| formula | space group | method | result |
|---|---|---|---|
| Rh₂Fe | P3̄m1 | r²SCAN | ρλ along the worst axis 17.4 ×10⁻¹⁶ Ω m² |
| InPtPdMn | I4̄m2 | r²SCAN | ρλ along the worst axis 22.2 ×10⁻¹⁶ Ω m² |
| La3In2Ga | P-3m1 | r²SCAN | volume-specific absorption cross-section σ_abs/V of a small sphere in H₂O (400–700 nm) 18 μm²/μm³; volume-specific absorption cross-section σ_abs/V of a small sphere in H₂O (700–1350 nm) 3.7 μm²/μm³ |
| Eu₇H₁₂Br₂ | P6̄ | r2SCAN shifted to the HSE06 gap | theoretical energy difference ΔE (absorption onset minus band gap) 0.00 eV; direct absorption onset at α = 10 μm⁻¹ 2.45 eV; α_direct at λ = 589 nm 0.00 per μm; η_max of an ideal 0.5 μm thick solar cell (direct transitions only) 14.5 % |
| ThCaRb₂Te₄ | P2/m | r2SCAN+rVV10 | E(VB) − E(VB−1) 0.01 eV |
| Sc₆GeTe₃Se₂ | C2/m | r²SCAN | interband contribution to ε_2 at 3 eV 6.9; interband contribution to ε_2 at 5 eV 7.9 |
| FrTl(SeO4)2 | R-3 | r²SCAN | mean Bader effective charge Q_B of Fr 0.94 e; mean Bader effective charge Q_B of Tl 1.83 e; mean Bader effective charge Q_B of Se 2.96 e; mean Bader effective charge Q_B of O -1.09 e |
| AgTe₂S₄ | C2/m | r2SCAN+rVV10 | mean Bader effective charge Q_B of Ag 0.42 e; mean Bader effective charge Q_B of Te 1.11 e; mean Bader effective charge Q_B of S -0.66 e |
| α-AlCaBaF₇ | - | r²SCAN | elastic tensor component C11 105 GPa; elastic tensor component C12 51.3 GPa; elastic tensor component C13 43.8 GPa; elastic tensor component C22 101 GPa; elastic tensor component C23 41.7 GPa; elastic tensor component C33 144 GPa |
| Pt₇Ca₃Si₄ | C2/m | r²SCAN | bare conduction-electron plasma energy E_p 2.94 eV; smallest principal value of unscreened ħω_p 2.56 eV; lowest-energy plasmon 16.84 eV; Q_LSP (−ε′/ε″) at 633 nm 0.05; solar absorptivity of the opaque material 45 %; visible light transmittance of a 10 nm film 29 % |
| NiHf₄Si | P4/mcc | r²SCAN | density of states at the Fermi level 0.73 per eV per atom |
| IrRhV₆ | Pm3̄ | r²SCAN | mean Bader effective charge Q_B of V 0.74 e; mean Bader effective charge Q_B of Rh -2.00 e; mean Bader effective charge Q_B of Ir -2.44 e |
| AlRu₄Si₃ | I4/mmm | r²SCAN | modulus of rigidity 126 GPa; modulus of elasticity 326 GPa; Poisson's ratio (μ) 0.30; calculated density 8.59 g/cm3; bulk modulus under hydrostatic loading 269 GPa; universal elastic anisotropy (A_U) 0.56 |
| Y6Co2Ru | Immm | r²SCAN | mean Y Bader volume 20.5 Å^3; mean Co Bader volume 25.9 Å^3; mean Ru Bader volume 38.6 Å^3 |
| ZrGdSb | I4/mmm | r2SCAN+rVV10 | ω_p 3.35 eV; rms band velocity at the Fermi level 4.34 ×10⁵ m/s; resistivity–mean free path product (ρλ) 21.1 ×10⁻¹⁶ Ω m²; smallest intraband plasma frequency 2.22 eV; largest intraband plasma frequency 3.79 eV; best-axis ρλ 17.1 ×10⁻¹⁶ Ω m² |
| Au₆ZrY | Pmm2 | r²SCAN | mean Bader effective charge Q_B of Y 1.86 e; mean Bader effective charge Q_B of Zr 1.87 e; mean Bader effective charge Q_B of Au -0.62 e |
| Nb₄TiHf | P1̄ | r²SCAN | interband contribution to ε_2 at 3 eV 16; interband contribution to ε_2 at 5 eV 14 |
| IrGdH₃ | Cmcm | r²SCAN | μ_0M_s 1.58 T; spin polarization at the Fermi level 11 % |
| Y3Mg3AgAl2 | P-62m | r²SCAN | volume-specific absorption cross-section σ_abs/V of a small sphere in H₂O (400–700 nm) 21 μm²/μm³; volume-specific absorption cross-section σ_abs/V of a small sphere in H₂O (700–1350 nm) 5.3 μm²/μm³ |
| Np₂FeK₃O₉ | P3̄m1 | r2SCAN shifted to the HSE06 gap | direct absorption onset at α = 1 μm⁻¹ 3.32 eV; theoretical energy difference ΔE (absorption onset minus band gap) 0.07 eV; direct absorption onset at α = 10 μm⁻¹ 3.71 eV; α_direct at λ = 589 nm 0.00 per μm; η_max of an ideal 0.5 μm thick solar cell (direct transitions only) 2.1 % |
| W₄TiHf | F4̄3m | r²SCAN | CIE 1976 lightness 82; a* (CIELAB colour) -1; CIELAB b* (+ yellow, − blue) 2; chroma C* 2 |
| RuHF₅ | C2/c | r2SCAN+rVV10 | magnetization M 0.0 Bohr magnetons per atom |
| OsZrGe | P6̄2m | r²SCAN | compression modulus 213 GPa |
| In₂O₂F₆ | Fmmm | r2SCAN+rVV10 | EFG tensor eigenvalue V_zz for In -7.38 ×10²¹ V/m²; quadrupole asymmetry parameter for indium 0.82; absolute value of the nuclear quadrupole coupling constant of indium 138 MHz; highest In NQR frequency 21.6 MHz; EFG tensor eigenvalue V_zz for O 14.5 ×10²¹ V/m²; quadrupole asymmetry parameter for oxygen 0.03 |
| La2YAu2Zn2Si4 | Immm | r²SCAN | E_form -0.7 eV atom⁻¹ |
| Pd3Se4 | C2/m | r²SCAN | elastic tensor component C46 4.7 GPa |
| SnZn₂Ca₈ | Imm2 | r²SCAN | number of electrons in occupied 3d states per Zn atom 10; E_F-referenced center of mass of the occupied Zn 3d partial DOS -6.90 eV; number of electrons in occupied 5s states per Sn atom 1.8; E_F-referenced center of mass of the occupied Sn 5s partial DOS -7.33 eV; number of electrons in occupied 5p states per Sn atom 4.5; E_F-referenced center of mass of the occupied Sn 5p partial DOS -1.91 eV |
| Ba₂B₅O₁₀H | P2₁/c | r²SCAN | effective mass of electrons 0.75 m0 |
| InPt₂RhY₃Ge₂ | Amm2 | r²SCAN | CIE 1976 lightness 74; a* (CIELAB colour) 1; CIELAB b* (+ yellow, − blue) 0.00; chroma C* 1 |
| Hf2Co3Si | P63/mmc | r²SCAN | absolute value of the nuclear quadrupole coupling constant of cobalt 15.0 MHz; highest Co NQR frequency 2.94 MHz; EFG tensor eigenvalue V_zz for Si -1.81 ×10²¹ V/m²; quadrupole asymmetry parameter for silicon 0.00 |
| NiCoTi₂ | P4/mmm | r²SCAN | E_form -0.4 eV atom⁻¹ |
| Sc₅YN₆ | C2/m | r2SCAN shifted to the HSE06 gap | index of refraction along b at a wavelength of 589 nm 3.52; principal refractive index at 589 nm (46° from a) 3.55; 589 nm refractive index for polarization 26° off the c-axis 3.61 |